Calculated properties

otherwise clean Si(001)-2×1, with its top layer of Ge, reaction AsH* → As* + H* (decomposition of an adsorbed fragment; the group's H moves to a surface Ge atom that is two bonds from its site) bridging the two atoms of one dimer (Ge and Ge), A_cell = 2.36 nm²; rev-vdW-DF2//r²SCAN+rVV10 (remark: not checked against measurements); reaction energy: 0.15 eV
amorphous Al2O3 with 7.2 OH per nm², MoCl5 adsorbed on a full inhibitor layer of bis(dimethylamino)dimethylsilane (bound by SiMe2(NMe2)2 + H* → SiC4H12N* + C2H7N; 1.8 per nm²), less one molecule per cell,, 1.11 nm² cell; transition-state theory on optB88-vdW//r²SCAN+rVV10 (remark: not checked against measurements; one patch of a glass that a learned potential made; the slab has a lower form; with estimated vibrations); activation energy of non-dissociative desorption at 400 °C (Arrhenius): 1.75 eV; log10 k_des (k_des in s⁻¹) for desorption of the intact molecule at 250 °C: 1.0; log10 k_des (k_des in s⁻¹) for desorption of the intact molecule at 400 °C: 4.8; log10 k_des (k_des in s⁻¹) for desorption of the intact molecule at 550 °C: 7.2
GaN with 8.33% cation-site B doping in the layered-hexagonal (h-BN-type) phase, layers held planar, epitaxially strained to the (0001) plane of the wurtzite phase at +1% biaxial strain, single Ga44B4N48 SQS; HSE06 on r²SCAN+rVV10 geometries (remark: this method missed its lab check); theoretical E_g (counting any defect levels): 3.42 eV
the reaction HCl* → Cl* + H* on Al-terminated RuAl(100); harmonic transition-state theory on RPBE//rev-vdW-DF2 (remark: no saddle was found on the path); lg(k_fwd/s⁻¹) at 200 °C: 12.6; lg(k_fwd/s⁻¹) at 300 °C: 12.9; lg(k_fwd/s⁻¹) at 400 °C: 13.1; log10 of the reverse rate coefficient in s⁻¹ per surface site at 300 °C, for unit coverages of the reacting species: -2.3; log10 of the probability of reaction per surface impingement from the gas at 300 °C: -1.0
gas-phase reaction [Ta(NH2)5]2 → 2 Ta(NH2)5; CCSD(T)//PBE0-D3(BJ) (remark: not checked against measurements); dissociation enthalpy at 298 K: 148.6 kJ/mol
formation of 2 carbon adatoms from surface-bound C2 on the cobalt (0001) face; rev-vdW-DF2 (remark: not checked against measurements); surface reaction energy ΔE, each adsorbate in its own cell: 0.29 eV
second TS of HF-promoted hydrolytic Si–N bond scission in aqueous Si(NHSiH3)2F-NHSiH3 (a molecular model of silicon nitride), 3 further explicit waters, etchant at 1 mol/L, associative path; at this point: 2 H transfers; ωB97M-V/SMD//B3LYP-D4; Wiberg bond index of the Si–N bond to the leaving group: 0.76; IAO partial charge of the central Si: 1.78 e; IAO charge q(N) of the leaving atom: -1.18 e
Ru(0001) with no preadsorbed species, band of the umbrella of CH3 bonded to C (one mode per cell) at the reacting site before the step Et* + H* → C2H6 (earlier: C2H6 dissociates at a bond to H), 1.0 nm² per periodic cell; GGA-PBEsol (remark: such values missed their lab check in r2SCAN+rVV10); harmonic vibrational wavenumber ν̃: 1317 cm^-1